Calculated properties

We ran PBEsol on HSE06 geometries on In on Si's site next to Zn on Si's site in diamond cubic Si [Fd-3m] (charge 0, spin 1/2, about Cs symmetry, nucleus: Si with 4 Si at 2.35 to 2.36 Å, 3.79 Å from the atom with the most spin, mean of 2 alike) (remark: the cell is far too small for this state) and found that its Voronoi atomic spin population ρ is 0.017 electrons. When the complex formed by a lanthanum atom occupying a hafnium lattice site and a vacant oxygen site in monoclinic HfO2 (charge +2, spin 1/2, on the O site with 3 Hf at a mean 2.08 Å, about C1 symmetry, nucleus: Hf with 7 O at 2.04 to 2.21 Å, 2.19 Å from the atom with the most spin) is calculated with r²SCAN on HSE06 geometries, the Voronoi atomic spin population ρ is -0.011 electrons. When iron in an interstitial position in 4H-SiC (4H polytype, charge -1, spin 1/2, about C1 symmetry, nucleus: Si with 4 C at 1.78 to 1.90 Å, 3.8 Å from the atom with the most spin) is calculated with PBEsol on HSE06 geometries, the Voronoi atomic spin population ρ is 0.005 electrons. We ran DD-PBE0 on HSE06 geometries on the complex formed by a titanium atom occupying a silicon lattice site and hydrogen in an interstitial position in beta-Si3N4 (charge 0, spin 1/2, about Cs symmetry, nucleus: Si with 4 N at 1.73 to 1.74 Å, 4.64 Å from the atom with the most spin) and found that its Voronoi atomic spin population ρ is 0.001 electrons. We ran DD-PBE0 on HSE06 geometries on As on Si's site next to Mg on Si's site in alpha-quartz SiO2 [P3221] (charge 0, spin 1/2, about C1 symmetry, nucleus: Si with 4 O at 1.61 Å, 1.61 Å from the atom with the most spin) (remark: HSE06, which gave the structure, may spread the hole too far) and found that its Voronoi atomic spin population ρ is -0.001 electrons. We ran HSE on a vacancy of P in zinc-blende GaP [F-43m] (charge 0, spin 1/2, about Cs symmetry, nucleus: P with 4 Ga at 2.35 to 2.37 Å, 2.35 Å from the atom with the most spin, mean of 2 alike) (remark: this charge is never the stable one) and found that its Voronoi atomic spin population ρ is 0.039 electrons, its s-orbital spin population in the atom's PAW sphere is 0.004 electrons, its p-projected spin magnetization within the atom's PAW sphere is 0.017 electrons and its d-projected spin magnetization within the atom's PAW sphere is 0.002 electrons.